We ran RPBE//r2SCAN+rVV10 on the reaction O-H* + SiH2I2 → O-SiH2I* + HI (first ligand exchange) on α-cristobalite SiO2(101) with 4.9 single silanols per nm² (1.63 nm² cell) (remark: not checked against measurements) and found that its E_ads before reaction (negative = bound) is 0.21 eV, its reaction energy after desorption of the gaseous product, relative to the separated reactants is 0.01 eV, its E_rxn at the most stable site found (separated products vs. separated reactants) is -0.03 eV, its reaction energy ΔE, separated reactants → adsorbed products (before desorption) is 0.09 eV and its E_des (product) is -0.09 eV.
We ran harmonic transition-state theory on r2SCAN+rVV10//rev-vdW-DF2 on the reaction Al(acac)* → Al* + acac* on Al/Ir-terminated IrAl(110) (acac: acetylacetonate) (remark: the same calculation in rev-vdW-DF2 missed its lab check on barriers) and found that its log10 of the rate constant of the forward reaction in s⁻¹ at 200 °C is -15.8, its log10 of the rate constant of the forward reaction in s⁻¹ at 300 °C is -10.9, its log10 of the rate constant of the forward reaction in s⁻¹ at 400 °C is -7.4 and its log10 of the reverse rate coefficient in s⁻¹ per surface site at 300 °C, for unit coverages of the reacting species is 3.8.
We ran HSE06 on an O vacancy next to 2 substitutional N on 2 neighboring O sites, near the interface of amorphous HfO2 on amorphous In2O3 (0.6 Å into the amorphous In2O3 from interface 1) (remark: one site in one model; the defect moves or rebonds away from this site; this method missed its lab check) and found that its isotropic N-14 hyperfine coupling constant of the atom with the largest spin density, charge state +3 is 25.9 MHz.
We ran r2SCAN on Be12Ta in I4/mmm (r2SCAN structure) and found that its G/A (ballistic) across (001) is 0.600 ×10¹⁵ S/m², its G/A (ballistic) across (100) is 0.403 ×10¹⁵ S/m², its G/A (ballistic) across (110) is 0.423 ×10¹⁵ S/m², its G/A (ballistic) across (101) is 0.557 ×10¹⁵ S/m² and its G/A (ballistic) across (111) is 0.530 ×10¹⁵ S/m².